{"compound": "NbAs", "space_group": "I41md", "system": "free-standing 2.36 nm thick (001) film, 16 atomic layers, unlike faces with the top one Nb-terminated, 300 K, current along the less conductive in-plane <100> axis", "method": "PBEsol on rescaled r2SCAN geometries", "remark": "not checked against measurements", "ballistic conductance per unit width at E − EF = -0.2 eV [G₀/nm]": 11.5, "ballistic conductance per unit width at E − EF = -0.1 eV [G₀/nm]": 10.2, "ballistic conductance per unit width at E − EF = +0.1 eV [G₀/nm]": 6.13, "ballistic conductance per unit width at E − EF = +0.2 eV [G₀/nm]": 5.25}
{"compound": "cubic NiAl", "space_group": "Pm-3m", "system": "unsupported (110) film with a thickness of 1.21 nm, made, 6 atomic planes, ordered array of 8.6 H adatoms per nm² on the upper surface, at 300 K, current flow in the [001] direction", "method": "r²SCAN", "remark": "not checked against measurements", "ballistic conductance per unit width at E − EF = -0.2 eV [G₀/nm]": 12.7, "ballistic conductance per unit width at E − EF = -0.1 eV [G₀/nm]": 11.9, "ballistic conductance per unit width at E − EF = +0.1 eV [G₀/nm]": 12.1, "ballistic conductance per unit width at E − EF = +0.2 eV [G₀/nm]": 11.5}
{"compound": "cubic Rh", "space_group": "Fm-3m", "system": "unsupported (110) film with a thickness of 0.27 nm, made, 2-monolayer film, J ∥ [1-10], 300 K", "method": "PBEsol on rescaled r2SCAN geometries", "remark": "not checked against measurements", "ballistic conductance per unit width at E − EF = -0.2 eV [G₀/nm]": 6.51, "ballistic conductance per unit width at E − EF = -0.1 eV [G₀/nm]": 6.63, "ballistic conductance per unit width at E − EF = +0.1 eV [G₀/nm]": 7.46, "ballistic conductance per unit width at E − EF = +0.2 eV [G₀/nm]": 7.88}
{"compound": "hexagonal Ru", "space_group": "P6_3/mmc", "system": "unsupported (0001) film with a thickness of 1.07 nm, made, 5 atomic planes, ordered array of 7.9 Cl adatoms per nm² on the upper surface, at 300 K, current flow in the [1-100] direction", "method": "PBEsol on rescaled r2SCAN geometries", "remark": "not checked against measurements; the adsorbed atoms are so close that they probably repel and overlap", "conductance per unit width in the ballistic limit [G₀/nm]": 20.0, "ballistic Landauer conductance per cross-sectional area G/A [×10¹⁵ S/m²]": 1.46, "conductance per unit cross section relative to bulk in the ballistic limit": 1.03, "σ/σ_bulk in the constant relaxation time approximation with τ = τ_bulk": 0.762, "ballistic conductance ratio G/G_clean (same crystallographic direction)": 0.819}
{"compound": "cubic RhAl", "space_group": "Pm-3m", "system": "unsupported (111) film with a thickness of 1.12 nm, made, 13 atomic layers, Al-terminated on both sides, T = 300 K, transport along [10-1]", "method": "PBEsol on rescaled r2SCAN geometries", "remark": "not checked against measurements", "conductance per unit width in the ballistic limit [G₀/nm]": 8.39, "ballistic Landauer conductance per cross-sectional area G/A [×10¹⁵ S/m²]": 0.583, "conductance per unit cross section relative to bulk in the ballistic limit": 1.38, "σ/σ_bulk in the constant relaxation time approximation with τ = τ_bulk": 0.933}
{"compound": "cubic IrAl", "space_group": "Pm-3m", "system": "unsupported (100) film with a thickness of 0.45 nm, made, 3 atomic layers, Al-terminated on both sides, T = 300 K, transport along [010]", "method": "r²SCAN", "remark": "not checked against measurements", "conductance per unit width in the ballistic limit [G₀/nm]": 6.01, "ballistic Landauer conductance per cross-sectional area G/A [×10¹⁵ S/m²]": 1.04, "conductance per unit cross section relative to bulk in the ballistic limit": 3.21, "σ/σ_bulk in the constant relaxation time approximation with τ = τ_bulk": 2.13}
{"compound": "cubic Ir", "space_group": "Fm-3m", "system": "unsupported (100) film with a thickness of 1.16 nm, made, 6 atomic planes, ordered array of 6.7 O adatoms per nm² on the upper surface, at 300 K, current flow in the [011] direction", "method": "PBEsol + non-self-consistent spin-orbit coupling on rescaled r2SCAN geometries", "remark": "not checked against measurements", "conductance per unit width in the ballistic limit [G₀/nm]": 15.8, "ballistic Landauer conductance per cross-sectional area G/A [×10¹⁵ S/m²]": 1.07, "conductance per unit cross section relative to bulk in the ballistic limit": 0.549, "σ/σ_bulk in the constant relaxation time approximation with τ = τ_bulk": 0.327, "ballistic conductance ratio G/G_clean (same crystallographic direction)": 0.730}
{"compound": "TiSi2", "space_group": "Fddd", "system": "free-standing 1.07 nm thick (001) film, with a the shortest axis and c the longest, 5 atomic layers, with 5.1 N atoms/nm² adsorbed in an ordered layer on the top face, 300 K, current along [100]", "method": "PBEsol on rescaled r2SCAN geometries", "remark": "not checked against measurements", "ballistic conductance per unit width at E − EF = -0.2 eV [G₀/nm]": 6.31, "ballistic conductance per unit width at E − EF = -0.1 eV [G₀/nm]": 5.24, "ballistic conductance per unit width at E − EF = +0.1 eV [G₀/nm]": 6.73, "ballistic conductance per unit width at E − EF = +0.2 eV [G₀/nm]": 7.66}